Computed values

Q: What does transition-state theory on r²SCAN+rVV10 (no better than guessing on published processes) give for the initial uptake of Mo(CO)6 with no inhibitor on bare CoSi2(111), ending in a Si-Co-Si trilayer versus amorphous SiO2 with 4.1 OH per nm² (precursor pressure of 10 Pa) (remark: this method missed its lab check on sticking probabilities; first steps on ideal surfaces, not a film's selectivity; one patch of a glass that a learned potential made; the slab has a lower form; this approach missed its lab check on selectivity; uptake on CoSi2(111) is rough)?
A: The log10 of the uptake rate on CoSi2(111) over that on SiO2 (150 °C) is 9.8.